| crystal | functional | remark | barrier to pass through the sheet from where it lands (from above) [eV] | barrier to pass through the sheet from where it lands (from below) [eV] |
|---|---|---|---|---|
| Nb single atom + V_S(top) in free-standing 1H-NbS2 monolayer | RPBE on rev-vdW-DF2 geometries | not checked against measurements; a trap on the path costs more to leave | 1.25 | 1.54 |